First-principles data

RPBE//r2SCAN+rVV10 gives the removal of one surface atom as WOF4(g) on slab of W(110) with preadsorbed O (0.50 ML, 2×1 pattern, threefold hollow positions) and 7.1 F atoms subsequently adsorbed per nm² (1.13 nm² cell) (remark: not checked against measurements; a rebuilt layer, which a real surface needn't reach; an upper bound) a removal energy (at the easiest site found, with any ligands taken from the surface) of 1.90 eV.

RPBE//r2SCAN+rVV10 gives the removal of one surface atom as Si(g) on 4H-SiC(000-1), with one H on each top C atom, after adsorbing 24.4 O per nm² (0.98 nm² cell) (remark: not checked against measurements; a rebuilt layer, which a real surface needn't reach; an upper bound; on the hexagonally stacked one of this polytype's two terraces) a removal energy (at the easiest site found, with any ligands taken from the surface) of 10.91 eV.